First-principles data

Within SevenNet-l3i5 (machine-learned potential), Cu2HgHfS4 [I-42m] (remark: without LO-TO splitting) is found to have a maximum zone-center phonon frequency (no LO-TO splitting) of 365 cm⁻¹.
Within MACE-MPA-0 (machine-learned potential), In5Al2P2As5 [R3m] (remark: without LO-TO splitting) is found to have a maximum zone-center phonon frequency (no LO-TO splitting) of 334 cm⁻¹.
ZrNb3Mo2C3 [P3m1] was studied in PET-OMat-S (machine-learned potential) (remark: without LO-TO splitting), where its maximum zone-center phonon frequency (no LO-TO splitting) equals 625 cm⁻¹.
TiAl (titanium aluminide) [P-6m2] was studied in LDA (remark: without LO-TO splitting), where its maximum zone-center phonon frequency (no LO-TO splitting) equals 354 cm⁻¹.